[PBE+D3(BJ)] BaSrCuO₂Br in R3m, superlattice, 1/1 stacking (remark: doubtful): mh* (harmonic average over directions) = 7.090 m₀
[DFT-PBE] Sc₂In₂AlGaN₆ in Cm, superlattice, 2/2 stacking (remark: doubtful): mh* (harmonic average over directions) = 1.905 m₀
[DFT-PBEsol] ordered Hg₀.₅Mg₀.₂₅Zn₀.₂₅S in P3m1, superlattice, 1/1 stacking: mh* (harmonic average over directions) = 0.228 m₀
[r2SCAN+rVV10] GeS₂ in Ibam: mh* (harmonic average over directions) = 1.846 m₀
[DFT-PBE] CdZnSeS in P-4m2, 4 + 4 superlattice: mh* (harmonic average over directions) = 0.283 m₀
[DFT-PBE] LaLuTa₂O₈ in C2, superlattice, 1/1 stacking: mh* (harmonic average over directions) = 1.998 m₀
[DFT-PBEsol] ordered SnTe₀.₅S₁.₅ in C2 (remark: doubtful): mh* (harmonic average over directions) = 0.477 m₀
[r2SCAN+rVV10] NaBiTe₂ in I4₁/amd (remark: doubtful): mh* (harmonic average over directions) = 0.712 m₀
[DFT-PBEsol] ZrSnS₃Te in P2₁, superlattice, 4/4 stacking (remark: doubtful): mh* (harmonic average over directions) = 2.414 m₀
[PBE+D3(BJ)+U] HgZnSiS₄ in I4̄: mh* (harmonic average over directions) = 0.742 m₀
[DFT-PBEsol] Zr2GeSiO8 in Pm: mh* (harmonic average over directions) = 1.830 m₀
[DFT-PBEsol] ordered NaTa₀.₅Nb₀.₅O₃ in R3 (remark: doubtful): mh* (harmonic average over directions) = 3.384 m₀
[DFT-PBEsol] BiAlO₃ in R3m: mh* (harmonic average over directions) = 1.367 m₀
[DFT (r2SCAN)] BaSrCd4As4 in P-3m1, 1 + 1 superlattice: mh* (harmonic average over directions) = 0.131 m₀
[DFT (r2SCAN)] H2CaCdO2Cl2 in P3m1, 2 + 2 superlattice (remark: doubtful): mh* (harmonic average over directions) = 2.630 m₀
[DFT (r2SCAN)] ordered Ga₀.₅Al₀.₅P in P4̄m2: mh* (harmonic average over directions) = 0.293 m₀
[DFT (r2SCAN)] CsLaHfZrO₆ in Amm2, superlattice, 2/2 stacking: mh* (harmonic average over directions) = 1.431 m₀
[GLLB-SC] Cd2Mg2SeTe3 in Pmm2: mh* (harmonic average over directions) = 0.376 m₀
[DFT (r2SCAN)] CsRbSe in P4/nmm, superlattice, 1/1 stacking (remark: doubtful): mh* (harmonic average over directions) = 2.457 m₀
[DFT-PBEsol] paraelectric LiTaO₃: mh* (harmonic average over directions) = 1.694 m₀
[revPBE] ordered GeSe₀.₅S₀.₅ in Pmc2₁: mh* (harmonic average over directions) = 0.434 m₀
[DFT (r2SCAN)] InAlO₃ in Cm: mh* (harmonic average over directions) = 2.901 m₀
[DFT (LDA)] ordered K₀.₅Na₀.₅LiTe in Pccm, superlattice, 2/2 stacking: mh* (harmonic average over directions) = 0.525 m₀
[DFT-PBE] Ba2ZrTiO6 in P4/mmm, 1 + 1 superlattice (remark: doubtful): mh* (harmonic average over directions) = 1.274 m₀
[PBE+D3] ordered ZnTe₀.₂₅S₀.₂₅Se₀.₅ in P3m1, superlattice, 1/1 stacking: mh* (harmonic average over directions) = 0.250 m₀
[PBEsol+D3(BJ)] Sn2SiGeC4 in P3m1, 3 + 3 superlattice: mh* (harmonic average over directions) = 0.414 m₀
[PW91] Tl₂TeCl₆ in Fm3̄m: mh* (harmonic average over directions) = 4.550 m₀
[DFT-PBE] ordered Al₀.₅Ga₀.₅P₀.₅As₀.₅ in R3m: mh* (harmonic average over directions) = 0.212 m₀
[DFT-PBEsol] ordered Cs₀.₅Rb₀.₅CuS₂ in C2/m, superlattice, 2/2 stacking (remark: doubtful): mh* (harmonic average over directions) = 3.123 m₀
[DFT (r2SCAN)] ordered InI₀.₅Br₀.₅ in Amm2, superlattice, 3/3 stacking: mh* (harmonic average over directions) = 0.314 m₀
[DFT (r2SCAN)] CsAlF4 in I-4m2: mh* (harmonic average over directions) = 5.120 m₀
[DFT-PBE] Ba₂Cd₂BiAsF₂ in P4mm, superlattice, 1/1 stacking: mh* (harmonic average over directions) = 0.249 m₀, VRH shear modulus G = 19.90 GPa, aggregate Young's modulus Y (VRH) = 50.99 GPa, frequency of the highest optical mode at Γ in the computed cell = 219.3 1/cm, ν_VRH = 0.281, polycrystalline longitudinal sound velocity = 3.147 km/s